DFT results

| Crystal | Symmetry | measured | Functional | Result |
|---|---|---|---|---|
| CaBeS2 (calcium beryllium sulfide) | I-42d | - | r²SCANh | computed minimum direct energy gap 3.97 eV; crystallographic density Dx 2.49 g/cm3; energy relative to competing phases 197 meV per atom |
| Cs2(OH)I | P21/m | - | r²SCAN+rVV10 | crystallographic density Dx 4.08 g/cm3; energy relative to competing phases 22 meV per atom; cohesive energy per atom 3.22 eV per atom |
| SrMn2O3 (strontium manganese oxide) | Immm | - | r²SCAN+U | volume per atom 13.1 Å³/atom |
| Fe5Cl12 (iron chloride) | P2/m | - | r²SCAN+U+rVV10 | largest atom-resolved magnetic moment 4.05 μB; μ0M 0.00 T; energy advantage of parallel spin alignment over the best alternative arrangement -2 meV per magnetic atom |
| K2Cu9S6 (potassium copper sulfide) | P-31m | - | DFT-r2SCAN | crystallographic density Dx 3.35 g/cm3; energy relative to competing phases 64 meV per atom; cohesive energy per atom 3.64 eV per atom; DOS at EF 0.35 per eV per atom |
| Ta2NbN | C2221 | - | DFT-r2SCAN | crystallographic density Dx 13.13 g/cm3; energy relative to competing phases 26 meV per atom; cohesive energy per atom 7.54 eV per atom; DOS at EF 0.40 per eV per atom |
| Cu2GaAlSe4 (copper gallium aluminum selenide) | I-4 | CuAl0.5Ga0.5Se2 (alloy): band gap = 2.21 eV (single crystal, 10 K, from A exciton series, wavelength-modulated reflectivity) | r²SCANh | computed E_gap 1.71 eV |
| MgVO3 (magnesium vanadium oxide) | P-1 | - | r²SCAN+U | computed minimum direct energy gap 1.42 eV |